Simulation summary

As-for-Si substitution in the near-interface region of SiO₂ on polar-oriented 4H-SiC, 2.5 Å into the amorphous SiO2 from interface 2, the C face, (000-1), of 4H-SiC against SiO2, at a site bonded to 1 C + 3 O by TASK (remark: one site in one model; shallow levels aren't counted; its depth differs with its charge) => equilibrium charge state for E_F = E_VBM of 4H-SiC 1 e, lowest-formation-energy charge state at the 4H-SiC conduction band minimum -1 e